DFT results

According to r2SCAN+rVV10, perovskite-phase SrZrO3 with Mg occupying 1 of the Sr sites in 8 formula units (zero-stress geometry, Pm) (remark: not checked against measurements) has a VBM O fraction of 0.96, a Zr character of the CBM of 0.84, a Sr character of the CBM of 0.09 and an O character of the CBM of 0.07.

According to r2SCAN+rVV10, aluminum-substituted rock-salt MgO with 2 Mg vacancies, 4 Al for Mg per 16 formula units (lowest-energy configuration found, relaxed to zero stress, space group C2/m) (remark: not checked against measurements) has a VBM O fraction of 0.97, an O character of the CBM of 0.52, a Mg character of the CBM of 0.27 and an Al character of the CBM of 0.20.

At the r2SCAN+rVV10 level, rutile TiO2 with 1 Y for Ti and 1 Cl for O in 16 formula units (lowest arrangement found, stress-free, space group Cm) (remark: not checked against measurements; the rutile cell can't hold a distortion that may lower it) shows a VBM O fraction of 0.94, a Ti character of the CBM of 0.95 and an O character of the CBM of 0.05.

At the r2SCAN+rVV10 level, Gd-substituted rutile TiO2 with interstitial hydrogen (16-f.u. supercell, 1 Gd_Ti, 1 H_i) (minimum-energy configuration among those examined, symmetry P1, at zero applied stress) (remark: not checked against measurements; the rutile cell can't hold a distortion that may lower it; 4f levels left out) shows a VBM O fraction of 0.98, a Ti character of the CBM of 0.95 and an O character of the CBM of 0.05.